{"compound": "alpha-quartz SiO2", "space_group": "P3221, no. 154", "system": "native Si interstitial, total magnetization (μB): 0 for q = +4, 1 for q = +3, metastable minimum for q = +4", "method": "HISS", "remark": "one charge is never the lowest (negative U); an unsure charge correction", "mass-weighted displacement ΔQ between the charge states (+4/+3) [amu^½ Å]": 9.23, "largest displacement of an atom between the charge states (+4/+3) [Å]": 0.71}
{"compound": "*COOH → *COH + *O over Ru(10-15)", "method": "harmonic transition-state theory on rev-vdW-DF2", "remark": "this method missed its lab check on barriers", "log10 of the forward rate constant in s⁻¹ (200 °C)": 2.8, "log10 of the forward rate constant in s⁻¹ (300 °C)": 4.4, "log10 of the forward rate constant in s⁻¹ (400 °C)": 5.6, "log10 of the backward rate constant in s⁻¹ (300 °C, per site at unit coverages)": -1.4}